Simulation summary

compound	space group	theory	result
LaMgAuSn	F-43m	r2SCAN	electronic density of states at the Fermi level N(EF) 0.16 per eV per atom
Pt2AlSn4	R-3m, rhombohedral	r2SCAN	avg. Bader vol. (Pt) 26.0 Å^3; avg. Bader vol. (Al) 9.9 Å^3; avg. Bader vol. (Sn) 22.8 Å^3
MgV2Co3Sb3	Cc, monoclinic	HSE06	calculated minimum vertical gap between the valence and conduction bands 1.34 eV; calculated band gap including spin-orbit coupling 1.33 eV; calculated direct band gap with SOC 1.34 eV
BaSr2RuO6	P2_1/c, monoclinic	r2SCAN	⟨q_Bader⟩(Ba) 1.55 e; ⟨q_Bader⟩(Sr) 1.62 e; ⟨q_Bader⟩(Ru) 2.27 e; ⟨q_Bader⟩(O) -1.18 e